## AgLiTi2 (space group P4mm, tetragonal)
DFT-PBE results
formation energy: -0.03 eV/atom

## CsO2Rb (space group Pmmn, orthorhombic), 3 + 3 superlattice
DFT-PBE results
remark: doubtful: it includes the strain energy of another functional's geometry
formation energy: -0.92 eV/atom

## Se2Te2VW (space group P3m1, trigonal)
PBE+D3(BJ) results
formation energy: -0.40 eV/atom

## HfNbSe8TaZr (space group Pm, monoclinic), 2 + 2 superlattice
DFT (LDA) results
remark: doubtful: it includes the strain energy of another functional's geometry
formation energy: -1.08 eV/atom

## FeNiSeTe (space group P3m1, trigonal), 3 + 3 superlattice
RPBE results
remark: doubtful: it includes the strain energy of another functional's geometry
formation energy: -0.01 eV/atom

## Ge2SSeSn2Te2 (space group P4mm, tetragonal), 2 + 2 superlattice
DFT (LDA) results
remark: doubtful: it includes the strain energy of another functional's geometry
formation energy: -0.24 eV/atom

## InSSeTa (space group Pmm2, orthorhombic), 1 + 1 superlattice
revPBE results
formation energy: -0.71 eV/atom

## AlO4V (space group P63mc, hexagonal)
optB88-vdW results
formation energy: -2.80 eV/atom

## MnNiSeTe (space group P3m1)
DFT-PBE results
formation energy: -0.21 eV/atom

## PbS2Ta (space group P63/mmc, hexagonal)
PET-MAD-S 1.6 (machine-learned potential) results
formation energy: -1.04 eV/atom

## S2SeSn3 (space group P-3m1, trigonal)
DFT (LDA) results
remark: doubtful: it includes the strain energy of another functional's geometry
formation energy: -0.46 eV/atom

## Mg3S4Se2Zn3 (space group R3, rhombohedral), 2 + 2 superlattice
PET-MAD-S 1.6 (machine-learned potential) results
formation energy: -1.27 eV/atom

## AgCu3Ni2Al2 (space group Pmm2)
r2SCAN+rVV10 results
remark: doubtful: it includes the strain energy of another functional's geometry
formation energy: -0.18 eV/atom

## HfSeTe, free-standing 2D crystal
DFT (LDA) results
remark: doubtful: it includes the strain energy of another functional's geometry
formation energy: -1.01 eV/atom

## hexagonal NiSe (space group P63/mmc, hexagonal)
DFT-PBE results
formation energy: -0.24 eV/atom
lab value: NiSe (phase not stated): formation enthalpy -14.7 kcal/mol, or -0.319 eV/atom (precipitated)

## InSe2Ta (space group P-6m2, hexagonal)
DFT-PBEsol results
formation energy: -0.66 eV/atom

## As4In6PSb (space group P3m1, trigonal), 2 + 2 superlattice
PET-OMAD-S (machine-learned potential) results
formation energy: -0.16 eV/atom

## AgAuCs2O2 (space group Amm2, orthorhombic), 2 + 2 superlattice
SevenNet-0 (machine-learned potential) results
formation energy: -0.83 eV/atom

## Li2MgGeO4 (space group C2/m)
SevenNet-0 (machine-learned potential) results
formation energy: -2.14 eV/atom

## AsIn4P2Sb (space group P-4m2, tetragonal), 1 + 1 superlattice
PET-MAD-S 1.6+D3(BJ) (machine-learned potential) results
formation energy: -0.29 eV/atom

## MoReSe8W2 (space group P-6m2, hexagonal), 1 + 1 superlattice
r2SCAN+rVV10 results
remark: doubtful: it includes the strain energy of another functional's geometry
formation energy: -0.51 eV/atom

## AlBNAs (space group P-6m2)
DFT (LDA) results
remark: doubtful: it includes the strain energy of another functional's geometry
formation energy: -0.32 eV/atom

## SrPt2 (space group Fd-3m)
LAK results
remark: doubtful: it includes the strain energy of another functional's geometry
formation energy: -0.95 eV/atom

## WSSe, sheet
PBE+D3(BJ) results
formation energy: -0.65 eV/atom